elpasolite LaLiCs2Cl6 [Fm-3m, No. 225] was studied in r2SCAN, where its lowest zone-center optical phonon frequency (negative if imaginary) equals 27.11 cm^-1, its average high-frequency dielectric constant equals 2.777, its mean long-wavelength refractive index equals 1.666 and its extraordinary minus ordinary refractive index equals 0.000.